Rb2Fe2TiMo6O24 [P-1] | r²SCAN+U | magnetic moment: 0.00 μB/atom
half-Heusler ZrCoBi | r²SCAN+rVV10 | magnetic moment: 0.00 μB/atom
NbSb3O8 [Pc, #7] | r²SCAN+rVV10 | magnetic moment: 0.00 μB/atom
CdAlBiTe [R3m, #160] | HSE | magnetic moment: 0.00 μB/atom
PrNi2Sn2 [I4/mmm] | r²SCAN (remark: 4f moments left out) | magnetic moment: 0.00 μB/atom
ZrTi2Ge [Cmcm, #63] | r²SCAN | magnetic moment: 0.00 μB/atom
V3Te4 [C2/m, #12] | r²SCAN (remark: the magnetic order is undecided) | magnetic moment: 1.00 μB/atom
AlSiCN [P3m1] | HSE | magnetic moment: 0.00 μB/atom
LiYbSb [Pnma, #62] | r²SCAN+rVV10 | magnetic moment: 0.00 μB/atom
Ce2Co2Ge2C [C2/m] | r²SCAN | magnetic moment: 0.00 μB/atom
Bi2Cu(SeO3)4 [P2_1/c, #14] | r²SCAN (remark: the magnetic order is undecided) | magnetic moment: 0.05 μB/atom
ErAgW2O8 [C2/m] | HSE (remark: 4f moments left out) | magnetic moment: 0.00 μB/atom